{"formula": "Ti2Pd5", "sg": "P-1", "case": "neutral palladium vacancy (next to 9 Pd and 3 Ti), 28-site supercell, μ_Pd at the Pd-rich limit", "xc": "PET-MAD-S 1.6 (machine-learned potential)", "formation energy [eV]": 1.87}